{"formula": "single rhodium adatom at an A-type step, with its square microfacet, on Cu(111)", "xc": "r2SCAN+rVV10", "remark": "this method missed its lab check on metal adatoms; the adatom is metastable, as it's lower once it enters or rearranges the surface", "ΔE_ads at the bottom of the step, from the free atom (negative for exothermic adsorption) [eV]": -4.743}